DFT results

crystal	case	functional	remark	result
clean monoclinic HfO$_{2}$($\bar{1}$11) surface	band of the antisymmetric C-H stretch of CH3 bonded to N (the lower in wavenumber of 2 such; one mode per cell) at the reacting site after the step SiMe3(NMe2) → SiMe3* + NMe2*, slab model with a cell area of 1.3 nm²	rev-vdW-DF2	not checked against measurements; the product may have lower forms	out-of-plane IR intensity per cell 16 km/mol
a-Al$_{2}$O$_{3}$ with an OH site density of 7.2 sites/nm²	reaction O-H* + MoO2Cl2 → O-MoO2Cl* + HCl at a full inhibitor layer of tris(dimethylamino)(methyl)silane (bound by SiMe(NMe2)3 + H* → SiC5H15N2* + C2H7N; 1.8 per nm²), less one molecule per cell,, surface cell area 1.11 nm², p = 10 Pa	transition-state theory on optB88-vdW//r2SCAN+rVV10	not checked against measurements; one patch of a glass that a learned potential made; other bonds change too; the slab has a lower form; with estimated vibrations	log10(r$_{net}$ / s⁻¹) per site at 250 °C, competing reactions neglected 4.2; log10(r$_{net}$ / s⁻¹) per site at 400 °C, competing reactions neglected 4.2; log10(r$_{net}$ / s⁻¹) per site at 550 °C, competing reactions neglected 4.1
Ruddlesden-Popper Sr3Ti2O7	(001) film at +3% biaxial strain, space group Cmc21, the ideal Ruddlesden-Popper cell's axes a ≤ b, single domain at 0 K and fixed strain	PBEsol	the same calculation in r2SCAN+rVV10 missed its lab check; the cell is polar, so this may be a frozen ferroelectric's response	ΔD/(ε$_{0}$ ΔE) normal to the film between E = ±1 MV/cm 22.1; through-thickness polarization induced by a 1 MV/cm field 1.87 μC/cm2; energy density ∫E dP on charging to 1 MV/cm along the surface normal 0.93 J/cm³
F-43m phase of SiGe with In-for-Ge substitution at 6.25% of the Ge positions (doping level 1.5×10²¹ cm⁻³)	periodically doped ordered alloy, neutral impurities, r2SCAN cell parameters from before doping, excluding SOC	TASK on r2SCAN geometries	not checked against measurements	energy of the L-point electron valley measured from the conduction-band edge, without doping 0.541 eV
amorphous Ga2O3	Ga atom (bonded to 4 O; 3.67 Å from the defect) at interstitial H (charge -1; as a hydroxyl; nearest metals Ga at 2.3 Å, Ga at 2.5 Å, Ga at 2.6 Å, Ga at 2.9 Å and Ga at 3.2 Å)	LAK on r2SCAN geometries	such values missed their lab check; a learned potential made the glass; metals trap two of the electrons, and in HSE06 such forms are almost never as stable as charge +1; includes a lasting rearrangement of the glass; the sign means little, as η is near 1	C_Q(⁷¹Ga) 13.5 MHz
chlorine–iron neutral-atom pair in isolation	lowest-energy electronic solution found, classical scattering integral over the repulsive part of the pair potential, energy as E$_{CM}$	scalar-relativistic MP2	not checked against measurements; less sure, as one determinant describes the pair poorly	diffusion cross-section Q⁽¹⁾ at E = 100 eV 2.93 Å²; diffusion cross-section Q⁽¹⁾ at E = 300 eV 1.78 Å²; diffusion cross-section Q⁽¹⁾ at E = 1000 eV 0.926 Å²; diffusion cross-section Q⁽¹⁾ at E = 3000 eV 0.435 Å²
ionizing electron–Bi(NH$_{2}$)$_{3}$ collision producing Bi(NH$_{2}$)$_{2}$ + NH$_{2}$⁺ + 2e in the gas phase	-	B2GP-PLYP-D3(BJ)//ωB97X-D3(BJ)	not checked against measurements	0 K thermochemical threshold energy 13.55 eV
cubic AlAs	Al-on-As antisite defect, most favourable atomic arrangement for each defect charge	HSE06	not checked against measurements	(+1/0) charge transition level above the VBM at -1.5% hydrostatic volume change 0.748 eV; (+1/0) charge transition level above the VBM at +1.5% hydrostatic volume change 0.755 eV; (+1/0) transition level above the valence band maximum under -2% biaxial (001) in-plane strain, for the lowest-energy orientation 0.538 eV; (+1/0) transition level above the valence band maximum under +2% biaxial (001) in-plane strain, for the lowest-energy orientation 0.591 eV; (+1/0) charge transition level above the VBM at -1% strain under uniaxial stress along [110], most favorable defect orientation 0.671 eV; (+1/0) charge transition level above the VBM at +1% strain under uniaxial stress along [110], most favorable defect orientation 0.684 eV
amorphous In-Ga-Zn oxide (In:Ga:Zn = 2:1:3)	Zn atom (bonded to 5 O; 2.94 Å from the defect) at interstitial H (charge +1; as a hydroxyl; nearest metals Zn at 2.5 Å, In at 2.7 Å, In at 2.7 Å, In at 2.7 Å and Zn at 2.9 Å)	r²SCAN	such values missed their lab check; a learned potential made the glass; includes a lasting rearrangement of the glass	nuclear quadrupole coupling constant C_Q of ⁶⁷Zn 13.9 MHz; EFG tensor asymmetry 0.71
dissociation of adsorbed CH$_{3}$C(CH)NCHC into adsorbed CH$_{3}$C(CH)N and CHC on the Si-terminated CoSi$_{2}$(111) surface	-	harmonic transition-state theory on rev-vdW-DF2	this method missed its lab check on barriers	log10 k$_{f}$(200 °C) in s⁻¹ -0.5; log10 k$_{f}$(300 °C) in s⁻¹ 2.1; log10 k$_{f}$(400 °C) in s⁻¹ 3.9; log10 of the reverse rate constant in s⁻¹ at 300 °C, per site at unit coverages 3.3
an As dangling bond (backed by one Al, one Ga and one In) near the interface of Al2O3 on As-terminated In0.5Ga0.5As(001)	1.1 Å into the In0.5Ga0.5As from interface 1, the upper As-terminated (001) face of In0.5Ga0.5As against Al2O3, total charge +1, reaction: As-H + H on an anion → bare As + H2	HSE06	one path at one site in one model; the bonds that change differ from those named; not checked against measurements	ΔE‡ (forward) 1.04 eV; activation energy for the reverse reaction, E$_{a}$,r 0.78 eV; energy difference between final and initial states, E$_{f}$ − E$_{i}$ 0.25 eV
electron-induced heterolysis GeO(OH) → GeO⁺ + OH⁻ in the gas phase	-	PBE0-D3(BJ)//ωB97X-D3(BJ)	not checked against measurements	0 K thermochemical threshold energy 10.86 eV